trigonal AuIn2Sn in P-3m1 was studied in DFT-PBEsol, where its ρ equals 9.20 g/cc, its ΔE vs. competing phases equals 24 meV per atom and its density of states at the Fermi energy equals 0.36 per eV per atom.